{"formula": "Ba2MgAu6Si", "sg": "R-3m", "case": "(11-20) surface, 13.5 Å film", "xc": "r²SCAN", "mean density of states in a window of roughly ±0.2 eV centred on E_F [states/eV per atom]": 0.344}
{"formula": "Ti-Co compound Ti4Co", "sg": "I4/m", "case": "(100) surface, slab thickness = 10.5 Å", "xc": "r²SCAN", "mean nearest-neighbor separation [Å]": 2.500, "film thickness t from the outermost nuclear positions [Å]": 9.635, "minimum atomic pair distance r_min [Å]": 2.410}
{"formula": "CsCuF3", "sg": "P4/mbm", "case": "(100) surface, 9.7 Å film", "xc": "r2SCAN+rVV10", "conduction band minimum below the vacuum level [eV]": 5.75}
{"formula": "TaFeB4 (tantalum iron boride)", "sg": "P6/mmm", "case": "(11-20) surface, slab thickness = 6.2 Å", "xc": "r2SCAN+rVV10", "remark": "doubtful: the cells may be in different spin or electronic states, so their differences needn't come from the stated change", "electron work function [eV]": 4.92}